r2SCAN+D3(BJ) predicts that Al_Si (site 4 of 5) in GeSi5C6 (Cm) (6.67% Al) has a lattice constant a of 10.96 Å, a lattice constant b of 3.048 Å, a lattice constant c of 9.623 Å, a mean distance from the doped site to its 4 nearest neighbours of 1.965 Å and a change in volume per atom of 0.863 %.
DFT-r2SCAN gives Hf_Mg in zinc blende MgSe (1 in 27) a lattice constant a of 5.961 Å, a mean distance from the doped site to its 4 nearest neighbours of 2.638 Å and a change in volume per atom of 0.720 %.
DFT-PBEsol gives Cd_Fe (next to 8 Fe) in Fe3Ge (Fm-3m) (1 in 24) a lattice constant a of 5.670 Å, a mean distance from the doped site to its 8 nearest neighbours of 2.524 Å and a change in volume per atom of 2.017 %.
r2SCAN+D3(BJ) gives ZrNiBi (Pmma) a lattice constant a of 4.036 Å, a lattice constant b of 3.261 Å, a lattice constant c of 9.977 Å, a density of 9.078 g/cm³, a mean distance to the nearest neighbour of 2.608 Å and a mean distance from Ni to its 9 nearest neighbours of 2.636 Å.
DFT-r2SCAN gives Cl_P in Y8GeP3Se4 (R-3m) (1 in 6) a lattice constant a of 8.111 Å, a lattice constant c of 20.05 Å, a mean distance from the doped site to its 6 nearest neighbours of 2.938 Å and a change in volume per atom of -0.098 %.
DFT-r2SCAN predicts that As_Te (next to 4 Hg) in Cd2Hg2ZnTe5 (I-4m2) (10% As) has a lattice constant a of 4.492 Å, a lattice constant c of 32.78 Å, a mean distance from the doped site to its 4 nearest neighbours of 2.589 Å and a change in volume per atom of -2.547 %.
DFT-r2SCAN gives Ti6C2N (P4_2/mnm) a lattice constant a of 4.987 Å, a lattice constant c of 9.286 Å, a density of 4.677 g/cm³, a mean distance to the nearest neighbour of 2.090 Å and a mean distance from C to its 6 nearest neighbours of 2.111 Å.
DFT-r2SCAN predicts that Hf6RuGa2 (P-62m) has a lattice constant a of 7.830 Å and a lattice constant c of 3.317 Å.
DFT-r2SCAN predicts that SrIrNiZn (R3m) has a lattice constant a of 4.232 Å, a lattice constant c of 15.65 Å, a density of 8.287 g/cm³, a mean distance to the nearest neighbour of 2.591 Å and a shortest distance between two atoms of 2.453 Å.
DFT-r2SCAN gives Mg substituting for Cu in Cu2CrGaO4 (C2/m) (1 in 8) a lattice constant a of 5.125 Å, a lattice constant b of 2.979 Å, a lattice constant c of 11.50 Å, a mean distance from the doped site to its 2 nearest neighbours of 1.925 Å and a change in volume per atom of 1.084 %.
DFT-r2SCAN predicts that Bi substituting for Sb in CdSbP (C2) (1 in 8) has a lattice constant a of 4.780 Å, a lattice constant b of 11.62 Å, a lattice constant c of 6.263 Å, a mean distance from the doped site to its 4 nearest neighbours of 2.894 Å and a change in volume per atom of 0.488 %.
DFT-PBEsol predicts that Ti5Mn4Cu (P4/mmm) has a lattice constant a of 2.962 Å, a lattice constant c of 14.82 Å, a density of 6.674 g/cm³, a mean distance to the nearest neighbour of 2.535 Å and a shortest distance between two atoms of 2.480 Å.